DFT results

When an O vacancy with added 2 H near the interface of orthorhombic Hf0.5Zr0.5O2(100) on amorphous SiO2 (1.9 Å into the amorphous SiO2 from interface 1) is calculated with DFT-HSE06 (remark: one site in one model; the passivant doesn't stay bonded at the defect; this method missed its lab check), the isotropic hyperfine coupling constant A_iso of the 91Zr nucleus with the most spin density, charge state -1 is 83.0 MHz.